## Ba2SnTiO6 in #123
DFT (PBEsol) results
D_calc: 6.689 g/cm³
mean nearest-neighbour distance: 2.163 angstrom
lattice parameter a: 4.062 angstrom
unit-cell parameter c: 8.084 angstrom
mean distance between the tin site and the 6 closest atoms: 2.054 angstrom